- reaction Rh(Me-amd)(CO)2* → Rh(CO)2* + Me-amd* on Rh(111) precovered with 5.7 NH per nm², 1.57 nm² cell, Me-amd: N,N'-dimethylacetamidinate: harmonic transition-state theory on optB88-vdW//rev-vdW-DF2 (remark: the same calculation in rev-vdW-DF2 missed its lab check on clean surfaces' barriers; the barrier may be too high, as the path starts above the reactants' lowest state; may be too fast, as any rise to the separated fragments isn't counted) log10 of the forward rate constant in s⁻¹ (200 °C) 7.2, log10 of the forward rate constant in s⁻¹ (300 °C) 8.0, log10 of the forward rate constant in s⁻¹ (400 °C) 8.6, log10 of the reaction probability per collision from the gas (300 °C, if the layer doesn't block it) 0.0
- MoOCl4* → MoCl4* + O* on Mo(321) precovered with 7.2 CH3/nm², surface cell area 1.11 nm²: harmonic transition-state theory on RPBE//rev-vdW-DF2 (remark: the layer rearranges into a higher form than its reference, and a lower one may exist; the barrier may be too high, as the path starts above the reactants' lowest state; the search may have missed a lower arrangement of the layer; may be too fast, as any rise to the separated fragments isn't counted; the reactant is unbound in this method, so this means little) log10 of the forward rate constant in s⁻¹ (200 °C) -0.9, log10 of the forward rate constant in s⁻¹ (300 °C) 1.7, log10 of the forward rate constant in s⁻¹ (400 °C) 3.5
- reaction Al(acac)I* → AlI* + acac* on Al/Cu-terminated η2-CuAl(001) (axes b < c < a), acac: acetylacetonate: harmonic transition-state theory on r2SCAN+rVV10//rev-vdW-DF2 (remark: the same calculation in rev-vdW-DF2 missed its lab check on barriers) log10 of the forward rate constant in s⁻¹ (200 °C) -4.5, log10 of the forward rate constant in s⁻¹ (300 °C) -1.0, log10 of the forward rate constant in s⁻¹ (400 °C) 1.5, log10 of the backward rate constant in s⁻¹ (300 °C, per site at unit coverages) 7.1
- reaction Hf(cyclo[CCHCHCHCH])CpCl2* → HfCpCl2* + cyclo[CCHCHCHCH]* on Si-terminated HfSi(210) (axes b < c < a): harmonic transition-state theory on r2SCAN+rVV10//rev-vdW-DF2 (remark: the same calculation in rev-vdW-DF2 missed its lab check on barriers; an adsorbate's ring lies on the surface, and has nearly left its metal; no saddle was found on the path) log10 of the forward rate constant in s⁻¹ (200 °C) 7.0, log10 of the forward rate constant in s⁻¹ (300 °C) 8.2, log10 of the forward rate constant in s⁻¹ (400 °C) 9.1
- the reaction Si3H8* → SiH3SiHSiH3* + H* on Si-terminated PtSi(011) (axes b < a < c) precovered with 15.8 Si per nm², 1.58 nm² cell: harmonic transition-state theory on optB88-vdW//rev-vdW-DF2 (remark: the same calculation in rev-vdW-DF2 missed its lab check on clean surfaces' barriers; the surface itself rearranges; the search may have missed a lower arrangement of the layer) log10 of the forward rate constant in s⁻¹ (200 °C) 5.8, log10 of the forward rate constant in s⁻¹ (300 °C) 6.8, log10 of the forward rate constant in s⁻¹ (400 °C) 7.5, log10 of the reaction probability per collision from the gas (300 °C) -4.1
- SiFI3* dissociation to SiFI2* and I* on C54-phase TiSi2(131) with mixed Si/Ti termination (indexed with a < b < c): harmonic transition-state theory on rev-vdW-DF2 (remark: this method missed its lab check on barriers; an adsorbate has partly split; close to its periodic image, so may depend on the cell's size; it probably has a faster way to split; no saddle, as the path falls straight to the products) log10 of the forward rate constant in s⁻¹ (200 °C) 13.0, log10 of the forward rate constant in s⁻¹ (300 °C) 13.1, log10 of the forward rate constant in s⁻¹ (400 °C) 13.1
- the reaction AlClI* → AlI* + Cl* on Al-terminated D023-ZrAl3(110): harmonic transition-state theory on rev-vdW-DF2 (remark: this method missed its lab check on barriers) log10 of the forward rate constant in s⁻¹ (200 °C) 9.1, log10 of the forward rate constant in s⁻¹ (300 °C) 9.7, log10 of the forward rate constant in s⁻¹ (400 °C) 10.1, log10 of the backward rate constant in s⁻¹ (300 °C, per site at unit coverages) 11.0
- the reaction SiH4* → SiH3* + H* on Si-terminated Mo3Si(110) precovered with 3.0 CO per nm², 1.35 nm² cell: harmonic transition-state theory on rev-vdW-DF2 (remark: this method missed its lab check on clean surfaces' barriers) log10 of the forward rate constant in s⁻¹ (200 °C) 11.7, log10 of the forward rate constant in s⁻¹ (300 °C) 12.0, log10 of the forward rate constant in s⁻¹ (400 °C) 12.2, log10 of the backward rate constant in s⁻¹ (300 °C, per site at unit coverages) 12.5, log10 of the reaction probability per collision from the gas (300 °C, if the layer doesn't block it) 0.0